Simulation summary

compound; symmetry; theory; formation energy [eV/atom]
LaGaO2; P4/nmm; r2SCAN; -2.57
Fe₂Al₂Si₃; P4₂/n; r2SCAN; -0.18
YFeIr; P4₁22; r2SCAN; -0.57
La₆Co₅GeC₅; P1̄; r2SCAN; -0.23